Simulation summary

- low-density a-InGaZnO4 (ρ = 4.75 g/cm³), In atom (bonded to 5 O; 3.01 Å from the defect) at interstitial H (charge -1; as a hydroxyl; nearest metals Ga at 2.4 Å, In at 2.5 Å, Zn at 2.7 Å, In at 2.9 Å and In at 3.0 Å): LAK on r2SCAN geometries (remark: such values missed their lab check, which had only other elements; a learned potential made the glass; metals trap two of the electrons, and in HSE06 such forms are almost never as stable as charge +1) ¹¹⁵In nuclear quadrupole coupling constant (C_Q) 297 MHz